Calculated properties

formula	symmetry	functional	result
Nb2V5Cd7	P4/mmm	r2SCAN	ρ_calc 8.13 g/cm^3; formation energy ΔEcp relative to the most competing phases 83 meV/atom; cohesive energy of the solid 3.07 eV atom⁻¹; electronic density of states at the Fermi level N(EF) 0.76 per eV per atom
Cs4Mg3Hg3Te8	I222	r²SCAN+rVV10	ρ_calc 5.49 g/cm^3; cohesive energy of the solid 2.64 eV atom⁻¹
Tl8Cd3Zn9Te16	P1	r2SCAN	ρ_calc 6.98 g/cm^3; formation energy ΔEcp relative to the most competing phases 39 meV/atom; cohesive energy of the solid 2.39 eV atom⁻¹
AlV2O6	P42/mnm	r2SCAN	ρ_calc 4.42 g/cm^3; formation energy ΔEcp relative to the most competing phases 67 meV/atom; cohesive energy of the solid 6.05 eV atom⁻¹
TaW2As3	P-6m2	r²SCAN+rVV10	ρ_calc 13.05 g/cm^3; formation energy ΔEcp relative to the most competing phases 169 meV/atom; cohesive energy of the solid 5.86 eV atom⁻¹; electronic density of states at the Fermi level N(EF) 0.50 per eV per atom
half-Heusler HfCoBi	-	r²SCAN+rVV10	ρ_calc 12.91 g/cm^3; formation energy ΔEcp relative to the most competing phases -55 meV/atom; cohesive energy of the solid 5.08 eV atom⁻¹
NaSc3S4	R-3m	PBEsol	ρ_calc 3.25 g/cm^3; formation energy ΔEcp relative to the most competing phases 6 meV/atom; electronic density of states at the Fermi level N(EF) 0.39 per eV per atom
Ti2MoC2N	P21/m	r2SCAN	ρ_calc 6.37 g/cm^3; cohesive energy of the solid 6.84 eV atom⁻¹; electronic density of states at the Fermi level N(EF) 0.284 per eV per atom
LiZn2GaO4	I-42m	r2SCAN	ρ_calc 5.00 g/cm^3; formation energy ΔEcp relative to the most competing phases 13 meV/atom; cohesive energy of the solid 4.25 eV atom⁻¹
Ca3Co2O7	Cmc21	r2SCAN	ρ_calc 4.49 g/cm^3; formation energy ΔEcp relative to the most competing phases 45 meV/atom; cohesive energy of the solid 5.15 eV atom⁻¹
Os15PtSi16	R3	r2SCAN	ρ_calc 13.41 g/cm^3; formation energy ΔEcp relative to the most competing phases 45 meV/atom; cohesive energy of the solid 6.67 eV atom⁻¹; electronic density of states at the Fermi level N(EF) 0.14 per eV per atom
NiSn	P63/mmc	r2SCAN	ρ_calc 8.67 g/cm^3; formation energy ΔEcp relative to the most competing phases -3 meV/atom; cohesive energy of the solid 4.17 eV atom⁻¹; electronic density of states at the Fermi level N(EF) 0.48 per eV per atom